rutile GeO2 [P42/mnm], Cr on Ge's site, charge +1, spin 1/2, about D2h symmetry
functional: DD-PBE0 on HSE06 geometries
net spin on all the Cr atoms: 1.28 electrons
net spin on all the Ge atoms: 0.04 electrons
net spin on all the O atoms: -0.32 electrons

diamond cubic Si [Fd-3m], Zn on Si's site next to interstitial Cr, charge +1, spin 3/2, about C3v symmetry
functional: DD-PBE0 on HSE06 geometries
remark: may be spin-contaminated
net spin on all the Cr atoms: 3.19 electrons
net spin on all the Si atoms: -0.09 electrons
net spin on all the Zn atoms: -0.10 electrons